Calculated properties

MgTe in R3m, -1% isotropic strain within the (0001) plane; DFT-PBEsol; theoretical energy band gap 2.38 eV; vs experiment: unstrained MgTe (phase not stated): band gap = 3.5 eV (approximate)
RuZn2Ga in P63/mmc; DFT-HSE06; theoretical energy band gap 0.00 eV
antiperovskite Sr3SnO in Pm-3m; r²SCAN+rVV10; theoretical energy band gap 0.00 eV
BeCd₂Te₃ in Cc; HISS+SOC; theoretical energy band gap 2.29 eV
zinc-blende BeS in F-43m, at 3 GPa; DFT-HSE06; theoretical energy band gap 4.10 eV; vs experiment: BeS (F-43m) at ambient pressure: band gap = 5.5 eV
YTaO₄ in I-4m2; DD-r²SCANH; theoretical energy band gap 5.05 eV; vs experiment: YTaO4 (phase not stated): optical gap = 5.0 eV (luminescence excitation spectrum)
ordered Mg₀.₅Cd₀.₂₅Zn₀.₂₅Se in R3m; B1WC; theoretical energy band gap 2.20 eV
NiPtF₆ in R-3; r²SCANh; theoretical energy band gap 3.69 eV
ordered Sc₀.₂₅In₀.₂₅Al₀.₅N in C2/m, +1.6% isotropic strain within the (100) plane; DFT-HSE06; theoretical energy band gap 3.12 eV
Pb₂CaBiBr₂Cl in P4/mmm; HISS; theoretical energy band gap 0.00 eV
Rb₂LaBiS₄ in P2/m; DFT-HSE06; theoretical energy band gap 2.67 eV
TiNiPd₂ in F222; DFT-PBEsol (remark: doubtful: it relaxed to a cell whose proportions differ from the given one's by over 8%); theoretical energy band gap 0.00 eV
ordered PtS₀.₅Se₁.₅ in P-3m1; DFT (LDA) (remark: doubtful: it relaxed to a cell whose proportions differ from the given one's by over 8%); theoretical energy band gap 0.00 eV
TeSbI in P3m1; TASK; theoretical energy band gap 1.42 eV; vs experiment: TeSbI (phase not stated): optical gap = 1.25 eV (along c, light polarised E parallel to c)
ordered Ga₀.₅Al₀.₅As₀.₇₅Sb₀.₂₅ in Fmm2; HLE16; theoretical energy band gap 1.06 eV
NaCuAl₂Se₄ in I-4; DFT-PBEsol; theoretical energy band gap 1.31 eV
Cs₂NaInBr₃Cl₃ in Fmm2; DFT-PBEsol; theoretical energy band gap 2.29 eV
SnCdSeTe in Pmn21; DFT-HSE06; theoretical energy band gap 0.00 eV
HfAgInSn in Pmmm; DFT-HSE06; theoretical energy band gap 0.00 eV
Rh₂PtNiAl₄ in R-3m, [1-100]–[0001] shear strain: +4.5%; HSEsol; theoretical energy band gap 0.00 eV
Ti2RuSi2 in Immm, +1.6% biaxial strain in the (001) plane; DFT-HSE06; theoretical energy band gap 0.00 eV
BaLaAu₂Sn₂ in P-3m1, uniaxially strained by +1% along [0001]; DFT (LDA); theoretical energy band gap 0.00 eV
ordered RbNaSe₀.₅Te₀.₅ in P4mm; DFT (LDA); theoretical energy band gap 1.81 eV
FeScF₆ in R-3, same cell size and shape as FeAuF₆; DFT-HSE06; theoretical energy band gap 5.35 eV